DFT results

r2SCAN predicts that chalcopyrite ZnGeSb2 (remark: without LO-TO splitting) has a highest zone-center phonon frequency of 227 cm⁻¹.

HSE06 predicts that tetragonal yttrium silver germanide YAg3Ge [P4mm] (remark: without LO-TO splitting) has a highest zone-center phonon frequency of 219 cm⁻¹.

PBEsol predicts that hexagonal hafnium zirconium vanadium nitride HfZrVN3 [P-6m2] (remark: without LO-TO splitting) has a highest zone-center phonon frequency of 654 cm⁻¹.

PBEsol predicts that RbCa2TaO5 [Immm] (remark: without LO-TO splitting) has a highest zone-center phonon frequency of 725 cm⁻¹.

PBEsol gives hexagonal BaMgPH [P63mc] (remark: without LO-TO splitting) a highest zone-center phonon frequency of 1141 cm⁻¹.

PBEsol predicts that cubic calcium chloride [Fm-3m] (remark: without LO-TO splitting) has a highest zone-center phonon frequency of 195 cm⁻¹.

MACE-MPA-0 (machine-learned potential) predicts that monoclinic InAl2GaBAs5 [Cm] ((001) in-plane biaxial strain of +1%) (remark: without LO-TO splitting) has a highest zone-center phonon frequency of 434 cm⁻¹.

HSE06 predicts that rhombohedral ordered GaP0.75As0.25 [R-3m] (remark: without LO-TO splitting) has a highest zone-center phonon frequency of 260 cm⁻¹.